Simulation summary

Formula  System  Theory  Mean nickel–ring nitrogen bond length [Å]  Average nickel–water bond length [Å]  nHB donated to outer-shell waters  Total number of HBs accepted from the outer solvating waters
aqueous [Ni(C6H5N3)(H2O)5]²⁺  octahedral, triplet, ligand bound by 1 ring N, protonated at ring N; ligand, in any protonation state: benzotriazole  B3LYP-D4/C-PCM with 12 explicit outer waters  2.074  2.111  10  4
aqueous [Ni(C3H4N2)2(H2O)4]²⁺  octahedral, triplet, ligand bound by 2 ring N, protonated at ring N ×2; ligand, in any protonation state: pyrazole  B3LYP-D4/C-PCM with 12 explicit outer waters  2.069  2.133  10  3
aqueous [Ni(C3H3NS)(H2O)5]²⁺  octahedral, triplet, ligand bound by 1 ring N; ligand, in any protonation state: thiazole  B3LYP-D4/C-PCM with 12 explicit outer waters  2.077  2.116  10  4